With DFT-HSE06, we obtain for K8Ag2MoS8 (Cc) a theoretical smallest valence-to-conduction band separation at the same k-point of 1.57 eV and a theoretical electronic band gap Eg with SOC included of 1.55 eV.

With DFT-r2SCAN, we obtain for CuV2S4 (No. 8) a theoretical E_gap of 0.00 eV. Measurements on CuV2S4 (spinel, Fd-3m) find a band gap of 0 eV (a metal, no gap).

With DFT-r2SCAN, we obtain for GeNb4Te8 (Imm2) a density of 6.78 g/cm³, an energy relative to competing phases of 86 meV/atom, a cohesive energy Ec of 4.13 eV/atom and a density of states at the Fermi level of 0.35 per eV per atom.

With DFT-r2SCAN, we obtain for IrZnGa2 (P42/mnm) a net spin moment of 0.00 μB/atom.

With DFT-r2SCAN, we obtain for Mn2Ni3Si3 (No. 63) a density of 6.60 g/cm³, an energy relative to competing phases of 86 meV/atom, a cohesive energy Ec of 4.73 eV/atom and a density of states at the Fermi level of 0.43 per eV per atom.

Calculations on Sr2SbF (Cmcm) with DFT-r2SCAN yield a net spin moment of 0.00 μB/atom.

With DFT-r2SCAN, we obtain for MgInZrN3 (No. 51) a net spin moment of 0.00 μB/atom.

Calculations on Zr2CrSi2 (No. 127) (double counting: fixed, bands: r2scan, kelvin: 600) with r2SCAN+DMFT at 600 K with a fixed double counting, paramagnetic yield a DMFT-calculated electronic gap of the paramagnet of 0.0 eV, a DFT+DMFT mass enhancement factor of 1.41, a coefficient of the T-linear electronic heat capacity per formula unit in DMFT of 8.5 mJ/(mol K²), a maximum persistent local magnetic moment along one axis in the paramagnetic state (DMFT) of 0.60 Bohr magnetons and a maximum DMFT instantaneous local moment √⟨m_z²⟩ of 2.06 Bohr magnetons.

Calculations on WMn4SiB2 (No. 140) with DFT-r2SCAN yield a modulus of rigidity (G) of 115 GPa and a Young's modulus E of 277 GPa.

Calculations on La3Cu2InO9 (No. 165) with r2SCAN+U yield a density of 7.15 g/cm³ and an energy relative to competing phases of 64 meV/atom.

Calculations on CsCuHfS3 (Cmcm) with DFT-r2SCAN yield a density of 5.48 g/cm³, an energy relative to competing phases of -87 meV/atom and a cohesive energy Ec of 4.79 eV/atom.

Calculations on Mn2NiCuSb2 (No. 216) with DFT-r2SCAN yield a volume of 17.9 Å³/atom.

Calculations on beta-tungsten monoboride (No. 63) with DFT-r2SCAN yield a net spin moment of 0.00 μB/atom.

Calculations on Co3Ag3Sb4 (P21/m) with r2SCAN+rVV10 yield a largest atomic magnetic moment of 0.57 Bohr magnetons, a magnetization of 0.00 T, an absolute spin polarisation at the Fermi level of 0.00 % and an energy of the lowest non-ferromagnetic order relative to the ferromagnetic state of -4 meV per magnetic atom.

Calculations on TiV2N3 (No. 164) with DFT-r2SCAN yield an E_f of -1.49 eV/atom.

Calculations on the Fe3CoAl4(312) surface (No. 139) with DFT-r2SCAN yield a γ_surf of 2.23 J/m².